First-principles data

MACE-MPA-0 (machine-learned potential) predicts that monoclinic Cs3Tl2GaO6 (No. 12) (-0.75% equibiaxial strain in (010)) has a cell volume per atom of 17.7 Å3/atom. MACE-MPA-0 (machine-learned potential) gives SnPd2Te3Se3 (P3m1) a formation energy per atom of -0.29 eV per atom. G0W0+BSE predicts that trirutile-type Li2TiF6 (at p = 6 GPa) has a binding energy of the first direct exciton of 2.985 eV, an energy of the first bright exciton of 7.269 eV and a 589 nm refractive index with excitonic contributions included of 1.543. DFT-r2SCAN predicts that orthorhombic Nb2MoO8 (No. 35) (uniaxial strain ∥ [010]: -2.4%) has a calculated band gap Eg of 1.67 eV. DFT-PBEsol gives tetragonal CaYPd4Si2P2 (No. 99) (uniaxial strain ∥ [110]: +1%) a near-Fermi-level density of states (DOS, window half-width ≈ 0.2 eV) of 0.404 states/eV per atom, a ΔE vs. the undeformed cell of 0.444 meV/atom and a uniaxial stress σ (positive in tension) of 0.939 GPa. MACE-MPA-0 (machine-learned potential) gives orthorhombic Ta7V (No. 47) a bulk modulus B of 196 GPa. DFT-r2SCAN predicts that hexagonal Ti6RuGa2 (No. 189) has a near-Fermi-level density of states (DOS, window half-width ≈ 0.2 eV) of 1.118 states/eV per atom. PET-OMat-S (machine-learned potential) predicts that tetragonal Zr5In2Ge (No. 139) (remark: without LO-TO splitting) has a highest Γ-point phonon frequency of 210 cm⁻¹.